Computed values

We ran hybrid DFT (HSE06) on a nearest-neighbor Zr_{Y}–V_{Y} pair in cubic yttrium sesquioxide (Ia-3) (remark: at or just beyond a band edge in HSE06) and found that its (3−/2−) defect level above the top of the valence band is 5.81 eV and its (3−/2−) defect level below the bottom of the conduction band is -0.15 eV.
When a nearest-neighbor Ti_{Ga}–O_{i} pair in monoclinic gallium sesquioxide is calculated with hybrid DFT (HSE06), the (1+/2+) defect level above the top of the valence band is 0.71 eV, the (1+/2+) defect level below the bottom of the conduction band is 3.48 eV, the (1−/1+) defect level above the top of the valence band is 2.44 eV and the (1−/1+) defect level below the bottom of the conduction band is 1.74 eV.